DFT results

Formula & Space group & Functional & Result \\
\hline
CoMn$_{3}$Ta$_{2}$ & R-3m & DFT-r2SCAN & absorption cross section per particle volume (C$_{abs}$/V) for a small sphere immersed in water, 400 to 700 nm 11 μm²/μm³; absorption cross section per particle volume (C$_{abs}$/V) for a small sphere immersed in water, 700 to 1350 nm 3.1 μm²/μm³ \\
Heusler Pd$_{2}$SnTi & Fm-3m & DFT-r2SCAN & absorption cross section per particle volume (C$_{abs}$/V) for a small sphere immersed in water, 400 to 700 nm 12 μm²/μm³; absorption cross section per particle volume (C$_{abs}$/V) for a small sphere immersed in water, 700 to 1350 nm 6.5 μm²/μm³ \\
BaF$_{2}$O$_{5}$TeW & P2$_{1}$/c & DFT-r2SCAN & mean net atomic charge of Ba from Bader analysis 1.75 e; mean net atomic charge of W from Bader analysis 3.11 e; mean net atomic charge of Te from Bader analysis 2.50 e; mean net atomic charge of O from Bader analysis -1.15 e; mean net atomic charge of F from Bader analysis -0.79 e \\
Cr$_{3}$K$_{2}$O$_{10}$ & P2$_{1}$/c & DFT-r2SCAN & mean net atomic charge of K from Bader analysis 0.91 e; mean net atomic charge of Cr from Bader analysis 2.18 e; mean net atomic charge of O from Bader analysis -0.83 e \\
V$_{2}$Zn$_{3}$ & I4/mmm & DFT-r2SCAN & real part of the dielectric function at 633 nm 14; imaginary part of the dielectric constant at a wavelength of 633 nm 26 \\
SeTe$_{2}$Y$_{3}$ & I4/mmm & r2SCAN+rVV10 & Drude plasma energy ħΩ_p 4.31 eV; r.m.s. Fermi speed 6.12 ×10⁵ m/s; product of resistivity and mean free path 18.0 ×10⁻¹⁶ Ω m²; lowest Drude plasma frequency 1.52 eV; largest principal plasma frequency 5.17 eV; product of resistivity and electron mean free path along the most favourable axis 13.0 ×10⁻¹⁶ Ω m² \\
PPt$_{3}$Sr & P4mm & DFT-r2SCAN & Fermi-level density of states g(E$_{F}$) in the presence of SOC 0.64 per eV per atom \\
In & P4$_{1}$32 & DFT-r2SCAN & reflectivity for light of wavelength 450 nm 90 %; reflectivity for light of wavelength 550 nm 89 %; reflectivity for light of wavelength 633 nm 89 %; reflectivity for light of wavelength 650 nm 89 % \\
Cs$_{2}$I$_{6}$K$_{3}$Rb & C2/m & r2SCAN+rVV10 & first-neighbor distance r(K–I) 3.50 angstrom; first-neighbor distance r(Rb–I) 3.69 angstrom; first-neighbor distance r(Cs–I) 3.77 angstrom \\
AgK$_{2}$NbO$_{4}$ & I-4 & DFT-r2SCAN & electron effective mass m* 0.81 m_e \\
HfNbZn$_{4}$ & F-43m & DFT-r2SCAN & magnitude of m$_{s}$(Hf) with SOC 0.27 Bohr magnetons; magnitude of m$_{s}$(Nb) with SOC 0.84 Bohr magnetons \\
GeN$_{4}$SnZn$_{2}$ & I-4 & DFT-r2SCAN & average atomic basin volume of zinc from Bader analysis 10.9 Å^3; average atomic basin volume of tin from Bader analysis 13.5 Å^3; average atomic basin volume of germanium from Bader analysis 8.8 Å^3; average atomic basin volume of nitrogen from Bader analysis 13.7 Å^3 \\
Ce$_{2}$Cs$_{3}$S$_{6}$Y & C2/m & r2SCAN+rVV10 & magnetisation μ$_{0M}$ 0.064 T \\
Ag$_{3}$BaGa$_{2}$ & Cmcm & DFT-r2SCAN & average atomic basin volume of barium from Bader analysis 28.6 Å^3; average atomic basin volume of silver from Bader analysis 22.9 Å^3; average atomic basin volume of gallium from Bader analysis 18.1 Å^3 \\
HfMn$_{2}$O$_{6}$Sn & R3 & r2SCAN+U & V$_{zz}$(Hf) 3.51 ×10²¹ V/m²; asymmetry parameter of the electric field gradient at Hf 0.00; Hf quadrupolar coupling constant C$_{Q}$ (absolute value) 286 MHz; maximum hafnium nuclear quadrupole resonance (NQR) frequency 61.3 MHz; V$_{zz}$(Sn) 1.35 ×10²¹ V/m²; asymmetry parameter of the electric field gradient at Sn 0.00 \\
AlBZn & P-3m1 & DFT-r2SCAN & absorption cross section per particle volume (C$_{abs}$/V) for a small sphere immersed in water, 400 to 700 nm 6.7 μm²/μm³; absorption cross section per particle volume (C$_{abs}$/V) for a small sphere immersed in water, 700 to 1350 nm 2.2 μm²/μm³ \\